Computed values

r2SCAN+rVV10 run on (OH + H)/AlN(10-10) at full coverage (one OH atop each surface Al, one H atop each surface N), band of the bend of NH bonded to three Al (the lower in wavenumber of 2 such; 3 modes per cell) at the reacting site before the step O-H* + MoO2Cl2 → O-MoO2Cl* + HCl, simulation cell of 0.9 nm² (remark: not checked against measurements) finished: per-cell infrared absorption intensity for light polarized normal to the surface = 4.4 km/mol
rev-vdW-DF2 run on F on S's site in free-standing monolayer PdS2 (pentagonal) finished: stable charge state at midgap Fermi level = 0.00 e
GGA-PBEsol run on polar orthorhombic (Pca21) Hf0.5Zr0.5O2 with Ga on 6.25% of the cation sites and P on 6.25% of the cation sites, σ = 0, single SQS configuration, Hf14Zr14Ga2P2O64 (remark: not checked against measurements) finished: ε∞ (mean) = 5.12
HSE run on C in Fd-3m, W on C's site, charge -1, spin 1/2, about D2d symmetry, nucleus: W with 12 C at 1.86 to 2.60 Å, part of the defect and with the most spin (remark: transition-metal guests' couplings missed their lab check; much of the isotropic part may be the PAW potential's error; the PAW potential made test molecules' isotropic parts too large; the orbital term is left out, and may be large; the isotropic part lacks core polarization; in a test radical the isotropic part was over 25% off the all-electron value) finished: ¹⁸³W A-tensor principal component with the smallest absolute value = -36.2 MHz, intermediate-magnitude principal value of A(¹⁸³W) = -103 MHz, A(¹⁸³W) principal value (largest in magnitude) = -103 MHz
r²SCAN run on amorphous In-Zn oxide (In:Zn = 1:2), O atom (bonded to 4 In; 2.67 Å from the defect) at an O vacancy (charge +2; the missing O was bonded to 2 In and 2 Zn; nearest metals Zn at 2.1 Å, Zn at 2.3 Å, In at 2.4 Å, In at 2.4 Å and Zn at 2.8 Å) (remark: not checked against measurements; a learned potential made the glass; includes a lasting rearrangement of the glass; without the cell's charged background, about 0.2 eV higher per unit of positive charge; with the core hole its sign may differ) finished: O 1s binding energy shift in the initial-state approximation, relative to the O mean in the pristine film = 0.32 eV, initial-state contribution to the O 1s binding energy shift, referenced to the same atom with no defect present = 0.41 eV
r²SCAN run on hexagonal lanthanum oxide, nearest-neighbor Si(La)–Zr(La) pair, charge +2, C1 but nearly Cs symmetry, atom: the defect's Si, with 4 O as neighbours finished: highest local vibrational mode (LVM) frequency with only this atom allowed to move = 666 cm⁻¹, single-atom vibrational frequency along the axis of intermediate stiffness with all other atoms frozen = 622 cm⁻¹, Einstein wavenumber along the softest principal axis (all other atoms fixed) = 572 cm⁻¹
PBE0-D3(BJ)/SMD//B3LYP-D4 run on HCl-induced splitting of Sc(OH)2(H2O)-NHSc(OH)2(H2O) (ScN model cluster) at its Sc–N bond under aqueous conditions, 3 extra explicit H2O, [preassociated etchant] = 1 M, via initial coordination of the entering group to the metal (remark: this method missed its lab check; the change with temperature is unreliable; the metal has fewer neighbors than in many solids, so may react far more easily than its film; the metal may hold too few waters; ωB97M-V's barriers on metals are below measured ones; forms with a further bridge, which can be much lower, were left out) finished: log10(k_Eyring/s⁻¹) per bond at 80 °C with 1 mol/L pre-associated etchant = 3.4
r2SCAN ΔSCF on r2SCAN+rVV10 geometries run on bare Si0.5Ge0.5(100), with buckled dimers (p(2×2)), O atom (in OH; bonded to H, and to Si and Ge of the surface) of reacted H2O2 (split into OH (on Ge and Si) and OH (on Si)), coverage 0.82 per nm² (remark: one random arrangement of the alloy; other products may be lower) finished: BE(O 1s) relative to E_vac of the surface prior to adsorption (single-line experimental calibration) = 538.12 eV